Simulation summary

With HSE06 hybrid DFT, we obtain for the (100) facet of Cd3S2Te [Imm2] (6.4 Å slab) an ionization energy of 6.17 eV.
With r2SCAN+rVV10, we obtain for the (010) surface of Cu2HgIn2S5 [Cm] (7.9 Å film) an ionization energy of 5.23 eV.
Calculations on the (11-20) facet of CaCuAs [P-6m2] (10.2 Å slab) with HSE06 hybrid DFT yield an ionization energy of 3.91 eV.
Calculations on the (010) facet of InGa2BAs4 [Cm] (3.9 Å slab) with GGA-PBEsol yield an ionization energy of 5.30 eV.